At the r2SCAN+rVV10 level, a top Zr atom (originally bonded to 6 O) carrying 1 OCH3 (the surface has 1 H on its O atoms) on unmodified (-111) face of monoclinic-phase ZrO2 (1.33 nm² surface cell) shows a Bader charge of the Zr atom of 2.69 e, a total Bader charge of the ligands of -0.70 e, an outward displacement of the Zr atom of -0.01 Å, a length of the Zr atom's shortest bond to the surface of 2.04 Å and a number of the Zr atom's remaining bonds to the surface of 6.
According to r2SCAN+rVV10, a top Zr atom (originally bonded to 6 F) carrying 2 CO on β-ZrF4 (-111) surface (1.80 nm² surface cell) (remark: a state may be metastable) has a Bader charge of the Zr atom of 2.86 e, a total Bader charge of the ligands of 0.11 e, an outward displacement of the Zr atom of 0.16 Å, a length of the Zr atom's shortest bond to the surface of 2.03 Å and a number of the Zr atom's remaining bonds to the surface of 5.
According to r2SCAN+rVV10, the added Zr atom (originally bonded to 6 F) carrying 2 hfac (the surface has 2 F fewer) on (100) surface of β-ZrF4 with one ZrF4 unit added (1.54 nm² surface cell) has a Bader charge of the Zr atom of 2.83 e, a total Bader charge of the ligands of -1.25 e, an outward displacement of the Zr atom of 0.18 Å, a length of the Zr atom's shortest bond to the surface of 2.10 Å and a number of the Zr atom's remaining bonds to the surface of 4.